Simulation summary

- AlN(0001) with 75% F coverage relative to the top-layer Al sites, surface Al atom (bonded to 3 N; 2.1 Å below the adsorbate-free surface's top heavy atom) beside intact adsorbed GaMe3, adsorbate coverage of 1.00 per nm²: r2SCAN ΔSCF on r2SCAN+rVV10 geometries (remark: its lab check passed, but had no case like this; the slab has an unscreened polarization field; the slab's own field lowers the top's lines by roughly 0.55 eV against the substrate's; at best metastable, as a reacted form is lower; a bond of the surface opens) Al 2p3/2 CLS relative to the substrate component 0.73 eV, initial-state contribution to the Al 2p3/2 core-level shift relative to the substrate peak 0.53 eV
- one C atom + pristine 1L-MoS2 (1H phase, no substrate): RPBE-D3(0) on r2SCAN+rVV10 geometries (remark: r2SCAN+rVV10 missed the one such barrier measured; bonds of the sheet break open; partly strain, at r2SCAN+rVV10's lattice constant) saddle-point energy for passage through the sheet relative to the isolated atom -1.66 eV
- Mg6 cluster adsorbed on clean GaAs(110), most stable configuration found, no reaction with the surface: r2SCAN+rVV10 (remark: this method missed its lab check; the flat form isn't level) Eb/n relative to isolated adatoms (positive = attractive) 0.08 eV, detachment energy of one atom to an isolated adatom 0.00 eV, formation energy per atom with respect to bulk metal 0.10 eV, Eb = (E_slab + n E_atom − E_cluster/slab)/n 1.71 eV, reaction energy for dissociation into adsorbed fragments of 3 and 3 atoms 0.44 eV
- amorphous Ga-Zn oxide (Ga:Zn = 1:1), O atom (bonded to 1 Ga and 2 Zn; 2.89 Å from the defect) at an O vacancy (charge 0; the missing O was bonded to 2 Ga and 1 Zn; nearest metals Ga at 1.6 Å, Zn at 1.7 Å, Ga at 2.8 Å, Zn at 3.0 Å and Ga at 3.2 Å): r2SCAN (remark: such values missed their lab check; a learned potential made the glass) ¹⁷O quadrupolar coupling constant C_Q 4.57 MHz, EFG asymmetry parameter η 0.73